Calculated properties

| compound | symmetry | case | functional | result |
|---|---|---|---|---|
| GeSb2Te4 | - | sheet, +1% uniaxial strain in its plane, at right angles to a shortest lattice vector | HSE06@PBE | theoretical smallest direct gap 0.778 eV |
| O8 P4 Zr7 | P-1, no. 2 | under uniaxial strain of +1.5% in the [010] direction | PBEsol | theoretical band gap 0.50 eV |
| Al4 Ga1 N6 Sc1 | Cm, no. 8 | - | LDA | volume 10.9 Å³ per atom |
| ordered Sn0.2Si0.8C | R3m, no. 160 | under 3 GPa | GFN1-xTB (tight binding) | lowest optical phonon at the zone centre (negative if imaginary) 87.38 cm⁻¹ |
| ordered Nb0.5Ta0.5 | R-3m, no. 166 | - | WC | energy of formation 0.30 eV per atom |
| In2Ga3As5 | C2 | - | r²SCAN+SOC | transverse speed of sound in a polycrystal 2.671 km/s; elastic Debye temperature 302.6 K |
| ZrWN2 | P-6 | -1.5% biaxial strain in the (10-10) plane, other dimensions held | PBE | density of states within about 0.4 eV of the Fermi level 0.155 states/eV per atom; energy relative to the unstrained cell 11.86 meV/atom; mean in-plane stress, positive in tension -10.78 GPa |
| Pb2ZrSnO6 | R3m | - | MACE-MPA-0 (machine-learned potential) | energy relative to the P4/mmm structure -50.12 meV/atom |